Within HSE, a defect pair of a N substitutional on O and a Cl substitutional on O (NO–ClO) in cuprous oxide [Pn$\bar{3}$m, #224] (most stable geometry for each charge state) (remark: not checked against measurements) is found to have a charge-state transition level (+1/0) referenced to the VBM of 0.13 eV, a pressure coefficient of the (+1/0) charge transition level with respect to the valence band edge of -1 meV/GPa and a pressure coefficient of E$_C$ − ε(+1/0) of 25 meV/GPa.
Within DD-r²SCAN, a defect pair of a C-site vacancy and a vanadium substitutional on Si in 4H-silicon carbide [P6$_3$mc, #186] (C(h) and Si(h) sites, total moment 0 μB at q = -1 and 1 μB at q = -2, metastable geometry at q = -2) is found to have a charge-state transition level (-1/-2) referenced to the VBM of 2.83 eV and a charge-state transition level (-1/-2) under the CBM of 0.67 eV.
Within HSE, a Cd substitutional on Zr (CdZr) in monoclinic zirconia [P2$_1$/c, #14] (total magnetic moment 1 μB for q = -1 and 0 μB for q = -2) (remark: one charge is never the lowest (negative U)) is found to have a charge-state transition level (-1/-2) referenced to the VBM of 1.07 eV and a charge-state transition level (-1/-2) under the CBM of 4.22 eV.
A Li substitutional on Pb (LiPb) in lead zirconate [Pbam, #55] (lattice site 4g, 4 bonds to O averaging 2.50 Å) was studied in HSE (remark: the host's gap is unsure; not checked against measurements), where its charge-state transition level (+3/-1) referenced to the VBM equals 0.52 eV and its charge-state transition level (+3/-1) under the CBM equals 3.41 eV.